Calculated properties

ScAgCd2 (space group Fm-3m) (+1.6% biaxial strain in the (111) plane, other dimensions held) was studied in PBEsol (remark: without LO-TO splitting), where its highest Γ-point phonon frequency equals 207 1/cm.
MgInZr2 (space group P4/mmm, no. 123) was studied in LDA, where its cell volume per atom equals 21.0 Å^3/atom.
AuTa4 (space group Fmmm, no. 69) (-3% biaxial strain parallel to (010)) was studied in HSE06, where its calculated VBM–CBM gap equals 0.00 eV.
Within r2SCAN, CuAgSrGe2 (space group I-4m2, no. 119) is found to have an ab-plane electron-phonon resistivity at 300 K of 16.18 μΩ-cm, a c-axis resistivity due to electron-phonon scattering at 300 K of 8.842 μΩ-cm, a λep of 0.346 and an electronic mean free path at T = 300 K of 11.28 nm.
Within Stillinger-Weber (force field), Zn5Se2Te3 (space group I-4m2, no. 119) is found to have a softest optical mode frequency at q = 0 (negative if unstable) of 52.24 1/cm.
Within PBEsol, SnCdAg2SSe3 (space group Cm, no. 8) is found to have a cell volume per atom of 26.3 Å^3/atom.
Within HISS, Al9Mo2Ti (space group Fmmm, no. 69) is found to have a Debye temperature from elastic wave velocities of 670.6 K.
MgK2ZnH6 (space group Fm-3m) was studied in HSE06, where its D_calc equals 2.389 g/cm3, its mean nearest-neighbor separation equals 2.091 Å, its a-axis lattice constant equals 7.850 Å and its average distance from H to its 2 nearest neighbors equals 1.962 Å.
Within PET-MAD-S 1.6 (machine-learned potential), BaTiN2 (space group I-42d) is found to have a cell volume per atom of 17.0 Å^3/atom.
LiCu2VSeS3 (space group Cm) was studied in PBEsol, where its cell volume per atom equals 21.3 Å^3/atom.
Within PBEsol+D3(BJ), GeSbTe3 (space group R-3, no. 148) (remark: doubtful: differences from other cells or methods may come from unequal k-meshes, smearings or other settings) is found to have a softest optical mode frequency at q = 0 (negative if unstable) of 47.04 1/cm.
La4CuIn3 (space group Pmm2) (-1% uniaxial strain along [010]) was studied in r2SCAN, where its longest La bond length in the first coordination shell equals 3.980 Å and its average strain perpendicular to the loading direction equals 0.367 %.